Calculations on the (111) surface plane of Lu2NiAl (Fm-3m) with r2SCAN yield a surface formation energy of 1.36 J m-2. With r2SCAN, we obtain for ThZnAsN (R-3m) a formation enthalpy of -1.29 eV per atom. Calculations on Sn2Ge3Si14 (C2221) with HSE06 yield a calculated band gap Eg of 1.12 eV. Calculations on the (100) surface of Ni2Zn3Si (Fd-3m) (no spin) with r2SCAN yield a surface formation energy of 1.49 J m-2.